With CCSD(T)//ωB97X-D3(BJ), we obtain for F atom elimination from SiF<sub>3</sub>(SH) upon gas-phase electron capture to leave the SiF<sub>2</sub>(SH)⁻ anion (remark: not checked against measurements) a thermochemical threshold energy at 0 K of 4.59 eV.
With optB88-vdW//rev-vdW-DF2, we obtain for the reaction cyclo[CH2CHCHCHCHCH]* → C6H6* + H* on Si-terminated C54-TiSi2(111) (remark: the same calculation in rev-vdW-DF2 missed its lab check) an activation barrier from the adsorbed reactant of 0.55 eV.